Simulation summary

[r2SCAN] inverse Heusler Fe2CoSi, +1.5% biaxial strain in (001), no Poisson relaxation: calculated band gap = 0.00 eV
[MN12-SX] aluminum orthoniobate in C2/c: calculated minimum vertical band gap = 4.864 eV
[PET-OMAD-S (machine-learned potential)] Li6YLuP4 in C2/m (remark: without LO-TO splitting): highest optical phonon frequency at Γ = 488 cm-1
[SOGGA] Ge4Si in C2/m (remark: doubtful: it includes the strain energy of another functional's geometry): formation energy = 0.01 eV atom⁻¹
[HSE06] WRu3 in Pmm2: density of states N(E) averaged over approximately EF ± 0.2 eV = 0.656 states/eV per atom, average vF = 5.514 10⁵ m/s
[PBEsol] Pt5Zn in Cmmm: elastic Debye temperature θD = 280.5 K
[HSE06] PbAlBHfSe6 in R3: hole effective mass (harmonic mean over directions) = 0.632 m0
[rVV10] Ti3S2Se2Te2 in P3m1 (remark: without LO-TO splitting): highest optical phonon frequency at Γ = 333 cm-1